Simulation summary

1. stishovite (SiO2) (space group P4_2/mnm, No. 136): r2SCAN+D3(BJ) (remark: doubtful: it includes the strain energy of another functional's geometry) total energy with respect to the Cc structure 74.87 meV per atom